We ran r2SCAN, from the Fermi surface on Ba5InI4 in I4/m and found that its mean plasma energy ħω_p is 1.79 eV.
When Ge2Se3 in R-3m is calculated with optB86b-vdW, the volume per atom is 22.2 Å³ per atom.